When a rhombohedral Rh$_{3}$Ga$_{2}$Al$_{2}$(0001) slab [R$\bar{3}$m] (6.7 Å thin film) is calculated with PET-OMat-S (machine-learned potential), the specific surface energy is 1.02 J m⁻².
We ran HISS on a tetragonal K$_{4}$InBr$_{5}$(001) slab [I4/m] (13.1 Å thin film) and found that its calculated E$_{gap}$ is 4.54 eV.